First-principles data

Ti(0001) on Li2O(111) (antifluorite structure) | r2SCAN+rVV10 (remark: this method failed a lab check: a work of adhesion's change between two substrates) | work of separation W_sep 1.15 J m-2 | min(W_sep, 2γ_metal) 1.15 J m-2 | Young contact angle θ_Y 121 deg
Ti2AlN(0001) (P63/mmc)/GaSb(111)A (F-43m), coincidence cell 2 | r2SCAN+rVV10 with HSE06 band edges (remark: this method failed a lab check: a barrier's change between two metals on one substrate) | n-SBH 0.500 eV | p-SBH 0.114 eV
NaF(100) (Fm-3m) grown on RbHoSe2(10-14) (R-3m) | r2SCAN+rVV10 | work of separation W_sep 0.425 J m-2 | shortest film–substrate distance 2.32 angstrom | interface dipole -1.54 eV
Cmme Pb2OClF(001) on Cmc21 Cs2S3(110) | r2SCAN+rVV10 with HSE06 band edges | E_v(film) - E_v(substrate) -2.14 eV | E_c(film) - E_c(substrate) -1.22 eV
Re4YP2 in P42/mnm | r2SCAN (remark: with spin-orbit coupling) | energy above the lowest-energy combination of other phases 49 meV atom⁻¹
SrS(100) (Fm-3m) grown on CdTe(100) (F-43m) | r2SCAN+rVV10 | work of separation W_sep 0.451 J m-2 | shortest film–substrate distance 2.60 angstrom | interface dipole -1.44 eV
InSc2O in P63/mmc, partner: Mg(0001), face: (0 0 1) | r2SCAN+rVV10 | DFT (r2SCAN+rVV10) work of adhesion to the magnesium (0001) surface 2.63 J m-2
Hf3Pt on amorphous ZrO2 | r2SCAN (remark: a learned potential made the glass) | vacuum work function of the separated metal slab 3.64 eV | unrelaxed W_sep 4.42 J m-2
Ti3HfO in Pm-3m | PBEsol | density 7.69 g/cm3 | energy above the lowest-energy combination of other phases 75 meV atom⁻¹ | electronic density of states at the Fermi level N(E_F) 0.71 per eV per atom
junction between AlGaAs (18.75% Al) and AlGaAs (31.25% Al) (substrate: GaAs(001)) | HSE06 + spin-orbit coupling | E_c(second layer) - E_c(first layer) 0.112 eV | E_v(first layer) - E_v(second layer) 0.0723 eV | theoretical energy gap of the first layer 1.53 eV | theoretical energy gap of the second layer 1.72 eV
BaZrO3(100) (Pm-3m) grown on InGaO3(11-20) (P63/mmc) | r2SCAN+rVV10 | work of separation W_sep 1.90 J m-2 | shortest film–substrate distance 2.08 angstrom | interface dipole -2.97 eV
GaN/AlN on Al0.625Ga0.375N(0001) | HSE06 + spin-orbit coupling | E_c(second layer) - E_c(first layer) 1.40 eV | theoretical energy gap of the first layer 3.29 eV | theoretical energy gap of the second layer 5.43 eV [lab value: the interface of AlN with GaN: conduction band offset 1.8 eV (in size, approximate value)]